Computed values

Task: estimate the r²SCAN result for NaPaTiO5 (C2/c).
Answer: NN Ti–O separation 1.81 Å, NN Pa–O separation 2.13 Å and NN Na–O separation 2.30 Å

Task: estimate the r²SCAN result for HfCs2O3 (Cmcm).
Answer: NN Hf–O separation 1.91 Å and NN Cs–O separation 3.07 Å

Q: What does r²SCAN give for Sr2ZnGe2Si (P63/mmc)?
A: The NN Zn–Si separation is 2.44 Å, the Ge–Ge nearest-neighbor distance is 2.62 Å and the NN Sr–Ge separation is 3.18 Å.

Task: estimate the r2SCAN+rVV10 result for C9H20N2O4 (P2_1).
Answer: NN H–N separation 1.04 Å, NN C–H separation 1.09 Å and NN C–O separation 1.25 Å

Q: What does r²SCAN give for Al6Au12Ag (R-3)?
A: The NN Au–Al separation is 2.52 Å and the NN Ag–Au separation is 2.89 Å.

Task: estimate the r²SCAN result for Ga3Co4Sc2 (C2/m).
Answer: Co–Co nearest-neighbor distance 2.38 Å, NN Co–Ga separation 2.41 Å and NN Sc–Co separation 2.54 Å

Q: What does r²SCAN give for Al9Mg2La (R-3m)?
A: The Al–Al nearest-neighbor distance is 2.68 Å, the NN Mg–Al separation is 3.14 Å and the NN La–Al separation is 3.19 Å.

Q: What does r²SCAN give for GaCo3Sc2 (P6_3/mmc)?
A: The Co–Co nearest-neighbor distance is 2.38 Å, the NN Co–Ga separation is 2.54 Å and the NN Sc–Co separation is 2.89 Å.